Computed values

tetragonal zirconium germanate (P4/nbm) by SCAN (remark: doubtful) -> hole eff. mass (directional harmonic avg.) 2.127 m₀